Simulation summary

Formula	System	Theory	Remark	Result
Ni solute at the Σ13 (431)/[-111] symmetrical tilt grain boundary of fcc Cu	solute concentration at the boundary of 1 atom/0.98 nm²	PBEsol	the same calculation in r2SCAN missed its lab check	min E<sub>seg</sub> vs. substitutional solute in bulk Cu (E<sub>seg</sub> < 0: segregation favored) 0.02 eV
fluorine at the coincidence-lattice interface of copper (111) with the nitrogen-terminated (0001) face of WC-type TaN	one solute per 0.66 nm² of interface, lattice-matched at 4:3 surface cells with a 30° twist, mismatch strain of -0.6% and -0.6% taken up by TaN	r2SCAN	not checked against measurements; an idealized interface, with no sites tried inside the TaN	min E<sub>seg</sub> vs. substitutional solute in bulk Cu (E<sub>seg</sub> < 0: segregation favored) -0.66 eV
Y at the Cu(111)/Ru(0001) coincidence interface	0.72 nm² of interface per solute atom, supercell with 13:12 surface cells, rotation angle 16.1°, in-plane strains in Ru of -2.7% and -2.7%	PBEsol	not checked against measurements; an idealized interface, with no sites tried inside the Ru	min E<sub>seg</sub> vs. substitutional solute in bulk Cu (E<sub>seg</sub> < 0: segregation favored) -0.82 eV
interfacial Ga in the Cu(111)/SiO<sub>2</sub>(0001) coincidence interface (crystalline SiO<sub>2</sub>, α-quartz structure, O-terminated)	lowest-energy interstitial position, area per solute 0.66 nm², commensurate at 4:1 surface cells, twist angle of 0°, in-plane strains of 2.8% and 2.8% in SiO<sub>2</sub>	r2SCAN	not checked against measurements; an idealized interface, with no sites tried inside the SiO2	E<sub>seg</sub> vs. substitutional solute in bulk Cu (E<sub>seg</sub> < 0: segregation favored) -0.03 eV
Bi at the coincidence interface of Cu(111) with N-terminated wurtzite AlN(000-1)	substituting for Cu 2.9 Å from the interface plane, one solute atom per 0.72 nm², matched at 13:9 surface cells, rotated by 13.9°, AlN strained by -2.2% and -2.2%	r2SCAN	not checked against measurements; an idealized interface, with no sites tried inside the AlN; the cell's two interfaces act on each other across the thin layer; may depend strongly on the coverage	E<sub>seg</sub> vs. substitutional solute in bulk Cu (E<sub>seg</sub> < 0: segregation favored) -1.16 eV